Task: estimate the OFR2 result for a (10-11) slab of 9R copper (slab thickness = 10.8 Å) (remark: doubtful: it includes the strain energy of another functional's geometry).
Answer: surface formation energy 1.59 J/m2
When Cu (Fm-3m) is measured, the mean surface energy is 1.67 J/m².

Task: estimate the GGA-PBEsol result for a (010) slab of monoclinic GaAl2Sb3 in Cc (slab thickness = 13.0 Å).
Answer: surface formation energy 0.59 J/m2

Task: estimate the HISS result for a (001) slab of orthorhombic Sc3GeTe2 in Fddd (slab thickness = 12.0 Å).
Answer: work function φ 3.61 eV

Q: What does HSE give for tetragonal TiCu2Sb in P4/mmm?
A: The electronic density of states near the Fermi level (within about 0.4 eV) is 0.352 states/eV per atom.

Task: estimate the GGA-PBEsol result for orthorhombic SrCaZnP2 in Cmc21.
Answer: directional harmonic mean hole mass ⟨1/m_h*⟩⁻¹ 0.333 m0, shear modulus (VRH average) 35.74 GPa, Hill-averaged Young's modulus 88.19 GPa, ν_VRH 0.234 and speed of sound (longitudinal, polycrystalline) 5.243 km s⁻¹

Task: estimate the LDA result for a (10-10) slab of trigonal V2Mo3Cr4 in P-3m1 (slab thickness = 14.5 Å).
Answer: electronic density of states near the Fermi level (within about 0.2 eV) 0.719 states/eV per atom

Q: What does HSE give for monoclinic Be2Si2As3P in C2?
A: The crystal density is 3.752 g/cm³, the mean nearest-neighbor separation is 2.227 Å, the cell length a is 11.75 Å, the cell length b is 5.273 Å, the c is 5.267 Å and the cell angle beta (conventional cell) is 116.5 deg.

Q: What does r²SCAN give for a neutral sulfur vacancy defect (Va_S) (next to 1 Hf and 2 V) in a sheet of Hf2VS4Te2 (simulation box of 27 atoms)?
A: The electronic density of states near the Fermi level (within about 0.4 eV) is 0.221 states/eV per atom, the spin polarization P close to the Fermi level is 61.52 %, the M_tot per cell is 6.353 μ_B and the highest spin magnetic moment among all atomic sites is 1.952 μ_B.

Q: What does AM05 give for tetragonal HfZr2CN2 in I4/mmm?
A: The electronic density of states near the Fermi level (within about 0.4 eV) is 0.254 states/eV per atom.

Q: What does HSE give for a chlorine substitutional (Cl_C) in 3R graphite (carbon) (substituted fraction x = 1/50) (remark: doubtful)?
A: The M_tot per cell is 1 μ_B.

Q: What does MACE-MPA-0 (machine-learned potential) give for a (110) slab of tetragonal LaSc2Al3 in P4/mmm (slab thickness = 4.9 Å)?
A: The surface formation energy is 0.98 J/m2.

Q: What does WC give for a (110) slab of tetragonal Hf3Zn2 in P4/mmm (slab thickness = 4.6 Å)?
A: The work function φ is 3.67 eV.

Q: What does GGA-PBEsol give for Ca2CdSi in Fm-3m?
A: The mean atomic volume is 24.1 Å³ per atom.

Task: estimate the rVV10 result for a magnesium dopant on a palladium site (Mg_Pd) in cubic PdAl in P213 (substituted fraction x = 1/16) (remark: doubtful: it includes the strain energy of another functional's geometry).
Answer: substitution energy 1.35 eV

Q: What does GGA-PBEsol give for hexagonal SrAuAs in P-6m2?
A: The cell length a is 4.443 Å and the c is 12.69 Å.

Q: What does GGA-PBEsol give for neutral interstitial iridium (Ir_i) in tetragonal La2Ir4Sn3Ge in P-4m2 (30-atom cell, chemical potentials of the pure elements)?
A: The E_form is 1.01 eV.